Computed values

formula & symmetry & system & method & energy relative to the unstrained cell [meV/atom] & mean in-plane stress, positive in tension [GPa] \\
\hline
Fe$_{2}$CoGe & P4/mmm & -1% (100) biaxial strain & PET-OMat-S (machine-learned potential) & 1.084 & -1.494 \\